Calculated properties

At the r²SCAN with HSE06 band edges level, europium at the barium position in BaAl₄O₇ [Pnma] (at the defect's most favorable μ limit) shows a formation energy with Fermi level at valence band top (charge +1) of -1.63 eV and a formation energy with Fermi level at valence band top (charge 0) of 0.75 eV.
At the r²SCAN with HSE06 band edges level, a native gallium interstitial in InGa₃N₄ [P4̄3m] (in equilibrium with the host's decomposition products) (remark: further charges may be stable) shows a formation energy with Fermi level at valence band top (charge +3) of 0.10 eV.
According to r²SCAN with HSE06 band edges, interstitial Cu in Cu2MgO4 [I41/a] (in equilibrium with the phases into which the crystal would decompose) has a formation energy with Fermi level at valence band top (charge +2) of 0.01 eV.
At the r²SCAN with HSE06 band edges level, gadolinium at the zirconium position in ZrO₂ [Pca2₁] (at the defect's most favorable μ limit) shows a formation energy with Fermi level at valence band top (charge +1) of 1.33 eV, a formation energy with Fermi level at valence band top (charge 0) of 1.97 eV and a formation energy with Fermi level at valence band top (charge -1) of 2.70 eV.